First-principles data

Compound, Symmetry, Case, Method, net spin moment [μB/atom]
FePt₂Ni₅, "P4/mmm, No. 123", -1.5% equibiaxial strain in (001), LDA, 0.78